As4XeKrO6 (space group F-43m) by vdW-DF3-opt2 -> ρ 3.32 g cm⁻³, decomposition energy (negative if stable) 70 meV atom⁻¹